Simulation summary

Crystal; System; Method; Remark; Shortest distance from the molecule's O to the surface's Hf [Å]; Shortest distance from the molecule's H to the surface's O [Å]; Net Bader charge of the adsorbed molecule [e]
amorphous HfO2 with 6.7 OH per nm²; "H2O adsorbed on a full inhibitor layer of chlorotrimethylsilane (bound by SiMe3Cl + H* → SiC3H9* + HCl; 2.5 per nm²), 1.19 nm² cell"; r2SCAN+rVV10; one patch of a glass that a learned potential made; 2.38; 1.83; -0.01